| Compound | Functional | Remark | ΔH_rxn at 298 K [kJ/mol] |
|---|---|---|---|
| the gas-phase reaction Al(C2H5)2I → Al(C2H5) + CH3CH2I | ωB97M-V//PBE0-D3(BJ) | not checked against measurements | 297.3 |